DFT results

When ordered In0.375Ga0.625Sb (P-4m2) is calculated with HSE06, the calculated maximum gap around the Fermi energy is 0.397 eV and the calculated energy gap between occupied and unoccupied states is 0.397 eV.